DFT results

r2SCAN run on chalcopyrite AgAlSe2, -1% strain applied along the [100] axis finished: ε(0) = 8.4